The point defect Pb$_{\mathrm{Zn}}$ in zinc-blende ZnS (charge 0, atom: S with 3 Zn at 2.31 Å and 1 Pb at 2.74 Å, 2.7 Å from the defect) was studied in PBEsol ΔSCF on r2SCAN geometries (remark: such values missed their lab check, which had only other elements), where its S 2p core-level shift relative to the perfect crystal equals -0.49 eV.

Within HSE06 ΔSCF on r2SCAN geometries, a complex of silicon-site vanadium and carbon-site sulfur in 4H-silicon carbide (4H polytype, charge +3, on the C site with 4 Si at 1.89 Å and the Si site with 4 C at 1.88 to 1.89 Å, atom: S with 3 Si at 2.20 Å and 1 V at 2.47 Å, part of the defect) (remark: such values missed their lab check, which had only other elements) is found to have a S 2p core-level shift with respect to S_C in the +2 charge state of -0.08 eV.

The (S$_{\mathrm{Ge}}$–Bi$_{\mathrm{Ge}}$) defect complex in germanium (at the measured lattice, charge +1, atom: S with 3 Ge at 2.40 Å, part of the defect) was studied in PBEsol ΔSCF on r2SCAN geometries (remark: such values missed their lab check, which had only other elements; one k-point can split like atoms by about 0.3 eV; less sure, as charge may have moved towards the hole), where its S 2p core-level shift with respect to S_Ge in the 0 charge state equals 0.11 eV.